First-principles data

Formula  Symmetry  Method  Mean distance from Mo to its 7 nearest neighbours [Å]
MoWCl6Br2  Imm2  r2SCAN+rVV10  2.472